DFT results

Calculations on a hydroxyl's O at interstitial H (charge +1) in amorphous In-Ga-Zn oxide (In:Ga:Zn = 2:2:1) with r2SCAN with a full core hole (remark: such values missed their lab check; a learned potential made the glass; some sites include a lasting rearrangement of the glass) yield an intensity-weighted mean energy of O K-edge absorption in the 528–548 eV range, averaged over 16 sites, with spectra broadened by 1 eV and calibrated to the measured peak of ZnO of 539.43 eV, an O K-edge absorption centroid (528–548 eV, 1 eV broadening, calibrated to the measured ZnO peak, minimum over 16 sites) of 538.98 eV, an O K-edge absorption centroid (528–548 eV, 1 eV broadening, calibrated to the measured ZnO peak, maximum over 16 sites) of 540.16 eV, a 1-standard-deviation spread in the center of gravity of the O K-edge absorption spectrum over 16 sites of 0.33 eV, a site-averaged O K-edge NEXAFS centroid for the 3 atoms with a first coordination shell of 1 Ga and 1 Zn (528–548 eV window, 1 eV broadening, calibrated to the experimental peak position of ZnO) of 539.44 eV and a site-averaged O K-edge NEXAFS centroid for the 3 atoms with a first coordination shell of 1 In and 1 Ga (528–548 eV window, 1 eV broadening, calibrated to the experimental peak position of ZnO) of 539.77 eV.
With transition-state theory on CCSD(T)//PBE0-D3(BJ), we obtain for the gas-phase reaction InMe2(OiPr) + H2O → InMe2(OH) + iPrOH (remark: not checked against measurements; the saddle lies below the separated products; the reactants first form a complex; the barrier from the reactants' complex may be much higher) a log10 of the pseudo-first-order rate constant in s⁻¹ at 100 Pa of co-reactant and 300 °C of 6.5 and a log10 of the pseudo-first-order rate constant in s⁻¹ at 100 Pa of co-reactant and 400 °C of 5.9.
Calculations on hydroxyl-terminated alpha-Al₂O₃(11̄02) with 4.1 terminal and 4.1 bridging OH groups per square nanometer with PBEsol ΔSCF on r2SCAN+rVV10 geometries yield an O 1s core-electron binding energy (CEBE) in the slab interior at ~6 Å depth, referred to vacuum and anchored to one measured line of 535.87 eV.
With PBE0-D3(BJ)//ωB97X-D3(BJ), we obtain for the gas-phase ion-pair dissociation e⁻ + IrH(PF₃)₃ → Ir(PF₃)₃⁺ + H⁻ + e⁻ (remark: not checked against measurements) a minimum energy thermochemically required for the reaction at 0 K of 10.29 eV.
With optB88-vdW//rev-vdW-DF2, we obtain for an adlayer of CH3 on Si/Ti-terminated C54-TiSi2(131) (axes a < b < c) (1.11 nm² cell) (remark: not checked against measurements) an average chemisorption or physisorption energy per adsorbate at 0.9 per nm², negative if bound of -2.30 eV, an average chemisorption or physisorption energy per adsorbate at 2.7 per nm², negative if bound of -2.28 eV, an average chemisorption or physisorption energy per adsorbate at 5.4 per nm², negative if bound of -2.25 eV, an average chemisorption or physisorption energy per adsorbate at 7.2 per nm², negative if bound of -2.15 eV, an average chemisorption or physisorption energy per adsorbate at 8.1 per nm², negative if bound of -2.08 eV and an average chemisorption or physisorption energy per adsorbate at 9.0 per nm², negative if bound of -1.99 eV.
Calculations on NH₂ adsorbed on (110)-oriented Mo precovered with ethylbenzene at 1.1 × 10¹⁴ molecules/cm² (1.75 nm² cell, PhEt: ethylbenzene) with r2SCAN+rVV10//rev-vdW-DF2 (remark: the same calculation in rev-vdW-DF2 missed its lab check on clean surfaces) yield a ΔE_f [NH₃(g)/H₂(g) reference] of -1.26 eV.
Calculations on Tl-doped InGaZnO₄ (R3m, 11.1% of Ga sites substituted, 1.4×10²¹ cm⁻³) (non-SOC calculation, crystal with distinct Ga and Zn layers, ordered array of charge-neutral dopants, undoped lattice constants from r2SCAN) with TASK on r2SCAN geometries (remark: not checked against measurements) yield a dopant-induced VB edge shift (host-core reference) of 0.031 eV, a spectral weight retained by the valence band edge of 96 %, a Tl contribution to the valence band maximum of 0.1 %, a shift of the conduction band minimum on doping, referenced to the host atomic cores of -0.289 eV, a CBM spectral weight of 92 % and a Tl contribution to the conduction band minimum of 14 %.
With r2SCAN+rVV10, we obtain for a free-standing (101) slab of tetragonal (P42/nmc) HfO₂ with 6 cation layers (indexed on a 3.6 × 3.6 × 5.2 Å cell, bare, doped with 1 Ti for Hf per 45 Å² cell, dopants in the outermost cation layer) (remark: not checked against measurements; includes the doped film's leaving its phase) a mean CN_eff(Ti) of 3.6, an average Ti–ligand distance in the first coordination shell of 1.874 angstrom, an average net Bader charge per Ti atom of 2.26 e and an average change in bond vectors far from the dopants of 0.49 angstrom.
With binary-encounter-Bethe (BEB) theory on Hartree-Fock orbitals with an ωB97M-V threshold, we obtain for gaseous SnMe3(NCO) (name: (isocyanato)trimethyltin) (remark: not checked against measurements) a maximum total electron ionization cross section σ_max of 16.1 Å² and an electron energy at which the ionization cross section peaks of 77 eV.
Calculations on the reaction HF(g) → HF(surface, split or whole) on hydroxylated MgO(111), with 13.1 bridging OH per nm², after adsorbing 2.2 HF per nm² (0.92 nm² cell) with r2SCAN+rVV10 (remark: not checked against measurements; a rebuilt layer, which a real surface needn't reach) yield a mean energy of reaction for building up this coverage from zero of -1.54 eV and an incremental reaction energy, averaged from 1.1 per nm² up to this coverage of -1.53 eV.
Calculations on a Pbcn ZrO₂ (110) slab in vacuum (4 cation layers) (pristine surface, indexed using lattice parameters 5.0, 5.6 and 5.2 Å) with r2SCAN+rVV10 (remark: not checked against measurements; the Pbcn crystal isn't quite a minimum; it may have no barrier to the lower form; only metastable) yield a surface stress f_xx (x along the 5.18 Å cell edge, tensile > 0) of 0.73 N/m, a surface stress perpendicular to the 5.18 Å cell edge (tensile positive) of 3.39 N/m and a magnitude of the surface shear stress along the 5.18 Å cell edge of 3.87 N/m.
With RPBE//rev-vdW-DF2, we obtain for the surface reaction Mo(NH₂)F₅(ads) → Mo(NH₂)F₄(ads) + F(ads) on the Mo/N-terminated (001) plane of β-Mo₂N (remark: this method puts whole depositions too far uphill) a reaction energy with each species adsorbed separately of -2.11 eV.
Calculations on the Cl-on-Al substitutional defect at a CsCl-type NiAl Σ5 (210)[001] symmetric tilt CSL boundary (solute coverage 2.73 atoms/nm²) with r2SCAN + Landauer transport (remark: this method missed its lab check on pure metals' clean boundaries; may not be converged) yield a solute-induced increase in specific grain boundary resistance of 0.133 fΩ m², a specific resistance of 0.950 fΩ m², a mean electron reflectance of 49.2 % and a Landauer G/A of 0.5173 ×10¹⁵ S/m².
Calculations on orthorhombic ZrPdGe (Pnma, No. 62) (r²SCAN geometry, b < a < c setting) with r2SCAN + SOC + Boltzmann transport with a constant mean free path (remark: the same calculation in r2SCAN missed its lab check; its Fermi surface is small, so slight doping could change this greatly) yield a Hall carrier density at 295 K from the absolute value of the average Hall coefficient of 0.186 ×10²² cm⁻³ and a Hall mobility per nm of mean free path at 295 K of 1.80 cm²/(V s).
With RPBE ΔSCF on r2SCAN+rVV10 geometries, we obtain for a Si atom (bonded to 3 H and Si; one of 2 alike) of gaseous disilane (Si2H6) (molecule in vacuo) an E_B(Si 2p3/2) (E_vac = 0, calibrated to one experimental line) of 106.57 eV and a Si 2p3/2 core-level shift with respect to Si bound to 4 H atoms in gaseous SiH₄ of -0.53 eV.
With r2SCAN molecular dynamics, we obtain for the recoil ejection of OH from the surface of rearranged form of amorphous InGaZnO4 with OH (center-of-mass impulse on OH along the outward normal, with its O atom 1.33 Å below the highest atom and 1 O-Ga bond to the substrate, cell area 1.16 nm², T = 0 K) (remark: not checked against measurements; a learned potential made the glass) an estimated outward kinetic energy E_k retained by OH after ejection by a recoil of 5.413 eV of 0.21 eV and an estimated outward kinetic energy E_k retained by OH after ejection by a recoil of 6.722 eV of 1.68 eV.
Calculations on interstitial Fe in β-Si3N4 (P63/m) (charge +2, spin 2, about Ci symmetry, nucleus: N with 3 Si at 1.76 to 1.78 Å and 1 Fe at 2.38 Å, 2.38 Å from the atom with the most spin, mean of 6 alike) with HSE06 hybrid DFT yield a l = 1 component of the spin population in the atom's PAW sphere of 0.023 electrons.
Calculations on Gaᵢ in monoclinic gallia (charge +2, spin 1/2, about Cs symmetry, nucleus: O with 4 Ga at 1.90 to 2.17 Å, 2.93 Å from the atom with the most spin) with HSE06 hybrid DFT (remark: this charge is never the stable one) yield a ¹⁷O principal hyperfine coupling constant (smallest in magnitude) of -67.6 MHz, a ¹⁷O A-tensor eigenvalue of intermediate magnitude of -67.6 MHz, a largest-magnitude principal value of the ¹⁷O hyperfine tensor of -97.3 MHz and a core-polarisation term of the isotropic ¹⁷O HFCC of 7.01 MHz.
With PBEsol on HSE06 geometries, we obtain for the As_Si-As_Si complex in low quartz (silicon dioxide) (charge +1, spin 1/2, about C1 symmetry, nucleus: O with 1 Si at 1.64 Å and 1 As at 1.72 Å, 1.72 Å from the atom with the most spin) (remark: this charge is never the stable one) an isotropic ¹⁷O HFCC of -83.9 MHz, a ¹⁷O dipolar hyperfine coupling T (A∥ = a_iso + 2T) of -8.43 MHz, a nuclear quadrupole coupling constant of ¹⁷O of -7.78 MHz and an atomic spin population (Voronoi partitioning) of 0.053 electrons.
With PBE0-D3(BJ)//ωB97X-D3(BJ), we obtain for the gas-phase dissociation AlMe(SMe) → AlMe + SMe (remark: not checked against measurements) a bond cleavage energy at 0 K of 2.44 eV.
Calculations on atomic F adsorbed on bare cubic TaN(100), distorted (θ = 0.65 nm⁻²) with r2SCAN+rVV10 (remark: distant slab atoms move, so it may depend on the cell's size; the thin slab distorts; the surface is metastable, as it has a lower form) yield a shortest bond length between an F atom of the adsorbate and an Ta atom of the surface of 1.91 angstrom.
With PBE0-D3(BJ)//ωB97X-D3(BJ), we obtain for gaseous YCl3(SMe2) (name: trichloro(dimethyl sulfide)yttrium) (remark: not checked against measurements) a VIE of 10.19 eV, an adiabatic ionization potential of 9.13 eV and an AEA to a weakly bound anionic complex of fragments of 1.22 eV.
With ωB97M-V/SMD//B3LYP-D4, we obtain for the aqueous cleavage of the Ge-Si bond of Ge(OH)2F-SiH3 (a cluster model of SiGe) by water (3 further explicit waters, in pure water, associative path) (remark: this method missed its lab check; ωB97M-V's barriers for Ge and SiGe are far above those from measured etch rates) a ΔG‡ at 25 °C (maximum rise in G from the reactants or any prior minimum) of 187.0 kJ mol⁻¹ and a base-10 logarithm of the per-bond Eyring rate (s⁻¹) in neat water at 25 °C of -20.0.
With HISS, we obtain for DB_As (back bonds to two Ga) near the interface between Al₂O₃ and (001)-oriented GaAs with As termination (0.7 Å into the GaAs from interface 1, the upper As-terminated (001) face of GaAs against Al2O3, total charge +1, reaction: As-H + H in a bond of the channel → bare As + H2) (remark: one path at one site in one model; the bonds that change differ from those named; an end point may not be fully relaxed; more than one step, with one saddle converged; the path dips below its start; the reactants have a lower arrangement; not checked against measurements) an E_TS − E_IS of 0.85 eV.
Calculations on Li_Si in 4H-silicon carbide (-3 charged defect on a quasi-cubic Si site of the 4H lattice) with DFT (PBEsol) yield an on-site force constant of Li along the softest direction of 6.3 eV/Å², an on-site force constant of Li along the intermediate principal axis of 7.2 eV/Å² and a Li self-force constant along the stiffest principal axis of 7.2 eV/Å².
With ωB97M-V/C-PCM//B3LYP-D4 with no outer waters and a literature proton hydration energy, we obtain for the aqueous half-reaction [Co(NH3)2(H2O)4]³⁺ + e⁻ ⇌ [Co(NH3)2(H2O)4]²⁺ (remark: the same calculation in ωB97M-V/SMD missed its lab check) a standard potential E° vs. SHE of 2.61 V.
With r2SCAN meta-GGA, we obtain for tetragonal LaPd₂Ga₂ (P4/nmm, No. 129) (crystal structure from r2SCAN) (remark: a lower, magnetic state may exist) an average Fermi velocity of 5.15 ×10⁵ m/s.
With r2SCAN meta-GGA, we obtain for hexagonal LiPd (P6̄m2, No. 187) (remark: not checked against measurements) a product of bulk resistivity and electron mean free path for current along a, with constant mean free path of 8.96 ×10⁻¹⁶ Ω m², a ρλ along the c axis at constant λ of 34.7 ×10⁻¹⁶ Ω m² and a direction-averaged ρ₀λ product (constant mean free path approximation) of 11.9 ×10⁻¹⁶ Ω m².
Calculations on an O atom (bonded to 3 In and 1 Ga; 2.69 Å from the defect) at an O vacancy (charge +2; the missing O was bonded to 2 In, 1 Ga and 1 Zn; nearest metals Ga at 2.1 Å, Zn at 2.4 Å, In at 2.4 Å, In at 2.6 Å and Ga at 3.2 Å) in amorphous In-Ga-Zn-O (In:Ga:Zn = 2:1:2) with HSE06 on r2SCAN geometries (remark: such values missed their lab check; a learned potential made the glass) yield a C_Q (e²qQ/h) of ¹⁷O of 1.86 MHz.
Calculations on the reaction Si-OH + HF → Si-F + H2O of one molecule with one Si-OH bond in amorphous SiO₂ with one OH group per six Si atoms (Si₃₆O₇₅H₆ model) (local environment of one typical 1.61 Å bond: 4 O around the attacked Si, 1 H and 1 Si on the leaving O, whose remaining bond makes 127° with that bond) with PBE0-D3(BJ) on r2SCAN+rVV10 geometries (remark: barely checked against measurements; the glass is a bond-switching model; probably about 0.2 eV too low, to judge by coupled cluster on molecules; the highest of 2 saddles) yield an energy of the transition state with respect to the separated reactants (free molecule and glass) of 0.74 eV and an E_act with respect to the molecule's most favorable state next to the bond of 1.19 eV.
Calculations on InP (F-43m) (in tension along [100], other stresses relaxed) with HSE06 on r2SCAN geometries (remark: the same calculation in r2SCAN missed its lab check) yield an ideal tensile strength (ITS) estimate at the critical strain from r2SCAN of 22.1 GPa.
Calculations on an O atom (bonded to 1 In, 1 Ga and 1 Zn; 2.79 Å from the defect) at an O vacancy holding one H (charge +1; as H on metal; the missing O was bonded to 1 In and 2 Zn; nearest metals Zn at 1.8 Å, In at 2.0 Å, Zn at 2.8 Å, Zn at 2.9 Å and Zn at 3.0 Å) in amorphous In-Ga-Zn-O (In:Ga:Zn = 1:1:2) with r2SCAN meta-GGA (remark: not checked against measurements; a learned potential made the glass; without the cell's charged background, about 0.2 eV higher per unit of positive charge; with the core hole its sign may differ) yield an O 1s binding energy shift without final-state effects, relative to the O average in the defect-free film of -0.09 eV and an initial-state ΔBE(O 1s) vs. the same atom without the defect of 0.08 eV.